Task: estimate the GGA-PBEsol result for a (010) slab of epsilon-InAu₃.
Answer: γ_surf 0.85 J m-2

Q: What does r2SCAN meta-GGA give for a (110) slab of GaTaRh₂ (Fm3̄m, #225)?
A: The γ_surf is 1.55 J m-2.

Q: What does r2SCAN meta-GGA give for a (110) slab of Sc₄LiSe₅S (C2/m, #12)?
A: The γ_surf is 0.48 J m-2.

Task: estimate the r2SCAN meta-GGA result for a (101) slab of Ga₂Y₅O₂ (Imma, #74).
Answer: γ_surf 1.06 J m-2

Q: What does r2SCAN meta-GGA give for the (02-21) surface of Fe3Ge2 (R-3m)?
A: The γ_surf is 1.49 J m-2.

Q: What does r2SCAN meta-GGA give for a (110) slab of Ga₃Sc₂Y₃O₁₂ garnet?
A: The γ_surf is 1.91 J m-2.

Task: estimate the r2SCAN meta-GGA result for a (013) slab of Ni₂Co (Immm, #71).
Answer: γ_surf 2.27 J m-2

Task: estimate the r2SCAN meta-GGA result for a (331) slab of WTbBa₂O₆ (Fm3̄m, #225).
Answer: γ_surf 1.27 J m-2